Task: estimate the transition-state theory on ωB97M-V//r²SCAN+rVV10 result for the reaction O-H* + AlMe3 → O-AlMe2* + CH4 (AlMe3 = trimethylaluminium) at a full inhibitor layer of acetic acid (bound by AcOH + OH* → C2H3O2* + H2O; 3.4 per nm²), less one molecule per cell, on amorphous SiO2 with 4.1 OH per 100 Å² of surface (1.45 nm² periodic slab, gas held at 10 Pa) (remark: not checked against measurements; one patch of a glass that a learned potential made; the slab has a lower form; with estimated vibrations).
Answer: Arrhenius activation energy of the reaction from the adsorbed state (250 °C) 0.78 eV, log10 of the rate constant of the reaction from the adsorbed state in s⁻¹ (250 °C) 5.6, log10 of the reverse rate constant in s⁻¹ (250 °C) -6.3, Arrhenius activation energy of desorption of the gaseous product (250 °C) 0.04 eV, log10 of the rate constant of desorption of the gaseous product in s⁻¹ (250 °C) 12.5 and log10 of the reaction probability per collision (250 °C) -2.5